LDA run on SnNbVS6 (Cm, monoclinic), neutral sulfur monovacancy (v_S) (next to 2 Sn and 1 V), 27-atom cell finished: density of states N(E) averaged over approximately EF ± 0.4 eV = 0.495 states/eV per atom, net spin magnetic moment per cell = 0.001 μB, highest spin moment of any atom = 0.000 μB
PBE run on BaCoNiAs2 (I-4m2), (100) surface, 4.0 Å film finished: electron work function = 4.25 eV
GFN1-xTB (tight binding) run on Ge7Si (R3, rhombohedral), antimony-on-germanium substitution (Sb_Ge) (site 2 of 3), 7.14% Sb finished: density of states N(E) averaged over approximately EF ± 0.4 eV = 0.277 states/eV per atom
r2SCAN run on Ta2AsP (0 1 0) (Imm2, orthorhombic), 3.4 Å film (remark: doubtful: it includes the strain energy of another functional's geometry) finished: specific surface energy = 1.84 J m⁻²